Calculated properties

Compound  Space group  System  Method  Remark  Net p spin on the atom (in its PAW sphere) [electrons]
quartz (SiO₂)  P3₂21, #154  B_Si–Hᵢ, charge -1, spin 1/2, about C1 symmetry, nucleus: O with 1 B at 1.47 Å and 1 Si at 1.58 Å, 2.21 Å from the atom with the most spin  HSE06  this charge is never the stable one  0.031